Calculated properties

Within HSE, Sr4PaN4 (C2/m) is found to have a computed bandgap energy of 1.4 eV.

Cs₂Co₂Cl₇ (C2/m, no. 12) was studied in HSE, where its computed bandgap energy equals 1.0 eV.

Within HSE, Sr₄AsS₂ (Cmcm, no. 63) is found to have a computed bandgap energy of 0.6 eV.

Sr₅Bi₂As (Pnma, no. 62) was studied in r2SCAN+rVV10, where its computed bandgap energy equals 0.7 eV.

Within HSE, Ba₃MgPt₂O₉ (P3̄m1, no. 164) is found to have a computed bandgap energy of 0.5 eV.

Within GW (G₀W₀@r2SCAN), ceria (CeO₂) (Fm3̄m, no. 225) is found to have a computed bandgap energy of 3.2 eV. As measured, it has a band gap of 3.2 eV (cubic).

Within HSE, Ba3SrPt2O9 (P-3m1) is found to have a computed bandgap energy of 0.5 eV.

Sb2O5 (C2/c) was studied in MS2, where its computed bandgap energy equals 1.1 eV. In the lab, Sb2O5 (phase not stated) shows a band gap of 3.0 eV (anodic passive film on the metal).

Within GW (G₀W₀@HSE06), Ag2BeSnTe4 (I-42m) is found to have a computed bandgap energy of 0.6 eV.

Within r²SCAN, V₆Ru₅Pt (Immm, no. 71) is found to have a computed bandgap energy of 0.0 eV.

tetragonal scheelite BiVO₄ (at the r2SCAN geometry) was studied in G₀W₀@r2SCAN, where its computed bandgap energy equals 3.3 eV.

Within HSE, Mn₃In₂O₈ (P1̄, no. 2) is found to have a computed bandgap energy of 0.2 eV.

Within GW (G₀W₀@r2SCAN), Ag2SnTeS2 (Imm2) is found to have a computed bandgap energy of 1.1 eV.

Within GW (G₀W₀@r2SCAN), LaO(O₂) (Cmcm, no. 63) is found to have a computed bandgap energy of 1.6 eV.

Within HSE, CaRh₂RuO₆ (R3, no. 146) is found to have a computed bandgap energy of 1.4 eV.

Within HSE, Rb₂LiHg₃F₁₂ (R3̄, no. 148) is found to have a computed bandgap energy of 2.2 eV.